Calculated properties

1. single Ni atom adsorbed on bare Si(100) in the p(2×2) asymmetric-dimer reconstruction: r2SCAN+rVV10 (remark: this method missed its lab check on metal adatoms; probably depends on the cell's size; one such structure, met by chance) adsorption energy relative to the gas-phase atom after incorporation into or restructuring of the surface -5.347 eV
2. thermal (plasma-free) ALD of Ru on Ru(0001), Ru(Me-amd)2(CO)₂ + Zn(C₂H₅)₂ chemistry, doses: 10 Pa for 2 s then 100 Pa for 10 s, with 5 s purges, Me-amd: N,N'-dimethylacetamidinate: a mean-field microkinetic model on r2SCAN+rVV10//rev-vdW-DF2 (worse than guessing on published processes) (remark: this model missed its lab check; the precursor already loosens a ligand as it lands; the model has no sink for the precursor's carbon, so any that stays limits growth; the cycles deposit an excess of the co-reactant's metal, with solid C favoured; the co-reactant alone keeps depositing its own metal; not yet steady; the outcome rests on a by-product's vapour pressure, which is very unsure) net Ru gain per ALD cycle at a substrate temperature of 200 °C 0.00 atoms/nm²
3. monoclinic P21/c Hf₀.₅Zr₀.₅O₂ co-doped with Sc (6.25%) and P (6.25%) on the cation sublattice, stress-free, Hf₁₄Zr₁₄Sc₂P₂O₆₄ SQS supercell, one configuration: LDA tr(ε^S)/3 (static, relative) 18.2, minimum principal value of the static relative permittivity tensor at fixed strain 15.7, intermediate principal value of the clamped static dielectric tensor 18.3, highest principal static relative permittivity at constant strain 20.7
4. interstitial H close to the interface of HfO₂ on the Ga-terminated (001) surface of GaAs, 0.1 Å into the amorphous HfO2 from interface 2, the lower cation-terminated (001) face of GaAs against HfO2, bonded to 1 O at charge +1, bonded to 1 Ga + 1 Hf at charge -1: HSE (remark: one site in one model) total spin moment in charge state +1 0.00 μ_B, d(H–O), shortest bond of the H atom, q = +1 0.977 Å, Q(H) from IAO analysis, charge state +1 0.37 e
5. ZrSi₂ in Cmcm, orthorhombic, cleavage along the (010) plane, C49 structure, axes c < a < b, a cut that shares one atomic plane's atoms between the two sides, with Si outermost on both sides: RPBE on rescaled r2SCAN geometries (remark: not checked against measurements) work of cleavage into two relaxed (1×1) surfaces 3.15 J m⁻²
6. aqueous conversion of [Ce(CH4N2O)(H2O)7]³⁺ (square antiprismatic, doublet, ligand bound by 1 carbonyl O) to [Ce(CH4N2O)(H2O)8]³⁺ (tricapped trigonal prismatic, doublet, ligand bound by 1 carbonyl O), balanced by liquid water; ligand, in any protonation state: urea: ωB97M-V/SMD//B3LYP-D4 with 12 explicit outer waters and a learned potential's vibrations (remark: not checked against measurements; unsure by about 10 kJ/mol) ΔG° at 25 °C 20.0 kJ/mol
7. amorphous Ga-Zn oxide (Ga:Zn = 1:1), O atom (bonded to 1 Ga and 3 Zn; 2.85 Å from the defect) at an O vacancy with one H 3.9 Å away (charge -1; as H on metal; the missing O was bonded to 3 Ga; the metals nearest to the vacant site are Ga at 1.3 Å, Ga at 1.5 Å, Zn at 1.8 Å, Zn at 3.2 Å and Zn at 3.3 Å): r²SCAN (remark: such values missed their lab check; a learned potential made the glass; metals trap two of the electrons) ¹⁷O quadrupole coupling constant (C_Q) 2.92 MHz, quadrupolar asymmetry parameter η_Q 0.42
8. F⁻-induced Si–Ge bond scission in the SiGe model cluster Si(GeH₃)(OH)₂-GeH₃ in water, +1 explicit H2O, [etchant] = 1 M, associative route: PBE0-D3(BJ)/SMD//B3LYP-D4 (remark: this method missed its lab check; with so few waters the separated reactants lie too high, so the etchant seems too reactive) ΔG(separated reactants → reactant complex) at 25 °C -16.9 kJ/mol, Gibbs energy of activation Δ‡G for TS1 measured from the isolated reactants (formation of the Si-F bond, 25 °C) 13.2 kJ/mol, G(first intermediate, adduct) − G(separated reactants) at 25 °C -13.8 kJ/mol, ΔG of TS2 vs. separated reactants (Si–Ge cleavage, 25 °C) -10.8 kJ/mol, free energy of intermediate 2, with the bond cleaved and a new group on the centre, relative to the isolated reactants at 25 °C -30.2 kJ/mol, TS3 free energy referenced to the free reactants (H transfer, 25 °C) -18.3 kJ/mol
9. Ru2Al3 in I4/mmm, free-standing 0.77 nm diameter [110] nanowire, 15 atoms per repeat, as Al9Ru6, 300 K, current along the wire: r²SCAN (remark: not checked against measurements) ballistic conductance at E − E_F = -0.2 eV 4.91 G₀, ballistic conductance at E − E_F = -0.1 eV 4.61 G₀, ballistic conductance at E − E_F = +0.1 eV 5.42 G₀, ballistic conductance at E − E_F = +0.2 eV 5.66 G₀
10. SiGe in F-43m, recoiling Si atom, bonded to 4 Ge, 144-atom cell at 0 K, kicked along [-1 0.15 0.55], 46° from pointing at a bonded neighbour, on a line that passes 1.1 Å from the Ge atom 4.5 Å ahead, one trajectory after a recoil of 29.7 eV: r2SCAN molecular dynamics E_kin of the PKA at 3.97 fs 27.90 eV, E_kin of the PKA at 4.78 fs 27.18 eV, E_kin of the PKA at 7.29 fs 24.81 eV, E_kin of the PKA at 10.8 fs 22.81 eV, E_kin of the PKA at 16.22 fs 22.19 eV, E_kin of the PKA at 25.18 fs 10.72 eV
11. hafnon (HfSiO₄), Va_Si–Ti_Hf, lowest-energy configuration for each charge state: DD-r2SCAN (remark: the supercell may bias an open shell's anisotropy; not checked against measurements) lowest principal value of the elastic dipole tensor for q = -1, E_F = E_VBM (positive = expansive) -1.8 eV, median eigenvalue of P_ij for q = -1 and E_F = E_v (positive = lattice expansion) 4.0 eV, largest principal elastic dipole component, q = -1, Fermi level referenced to and set at the VBM (positive sign for lattice dilation) 7.8 eV
12. silanol-terminated SiO₂(101) in the α-cristobalite structure, α_OH = 4.9 OH/nm² (single silanols only), reaction O-ZnMe* + H → O-Zn(CH2)* + H2 (hydrogen abstraction by a radical; following O-H* + ZnMe2 → O-ZnMe* + CH4; the grafted Zn is bonded to one O of the surface), 1.63 nm² surface cell: transition-state theory on HSE06-D3(BJ)//r2SCAN+rVV10 (remark: not checked against measurements) base-10 logarithm of the per-site rate (s⁻¹, per free site) of barrier crossing from the gas at 1 Torr and 100 °C 1.7, base-10 logarithm of the per-site rate (s⁻¹, per free site) of barrier crossing from the gas at 1 Torr and 200 °C 2.3, base-10 logarithm of the per-site rate (s⁻¹, per free site) of barrier crossing from the gas at 1 Torr and 300 °C 2.7, base-10 logarithm of the per-site rate (s⁻¹, per free site) of barrier crossing from the gas at 1 Torr and 400 °C 3.0
13. C-type Y₂O₃, Sb_Y defect, lowest-energy configuration for each charge state: HSE (remark: not checked against measurements) V_rel (q = 0) 2.4 Å^3, formation energy sensitivity to equibiaxial tensile strain in the (001) plane for the defect with charge 0, ∂E_form/∂ε -23 meV/%, rate of change of the formation energy with uniaxial-stress tensile strain along [110], q = 0, lowest value over orientations -11 meV/%, highest slope of formation energy vs. tensile strain among defect orientations, uniaxial stress along [110], charge 0 -8 meV/%
14. Ir(100) with adsorbed CFC(O)O: optB88-vdW//rev-vdW-DF2 (remark: the same calculation in rev-vdW-DF2 missed its lab check) formation energy relative to H₂O(g), CH₄(g), HF(g) and H₂(g) 2.92 eV
15. hydroxylated α-Al₂O₃(0001) slab carrying 15.3 bridging OH groups per square nanometre, reaction O-H* + (O)2Zr(C5H5)(NMe2)* → (O)3Zr(C5H5)* + HNMe2 (later ligand exchange; following O-H* + ZrCp(NMe2)3 → O-Zr(C5H5)(NMe2)2* + HNMe2 and then O-H* + O-Zr(C5H5)(NMe2)2* → (O)2Zr(C5H5)(NMe2)* + HNMe2; the grafted Zr is bonded to three O of the surface), 1.37 nm² supercell: r2SCAN+rVV10 (remark: the proton has already passed before the step; the saddle may be that of another motion; the starting fragment isn't quite the equation's) TS bond length of the scissile Zr-N bond 3.73 Å
16. hydroxylated m-ZrO₂(001) at a bridging OH coverage of 7.5 nm⁻², surface O atom (bonded to 2 Zr, and to Hf of the adsorbate; 0.2 Å below the adsorbate-free surface's top heavy atom) beside the adsorbed product of the step O-H* + O-Hf(NEtMe)3* → (O)2Hf(NEtMe)2* + HNEtMe (earlier: Hf(NEtMe)4 binds at O-H and loses NEtMe as HNEtMe), adsorption density 0.93 nm⁻²: r2SCAN on r2SCAN+rVV10 geometries (remark: the product may have lower forms) Bader atomic charge q(O) in the electronic ground state -1.30 e, final-state Bader charge of O, including the core-hole charge -0.80 e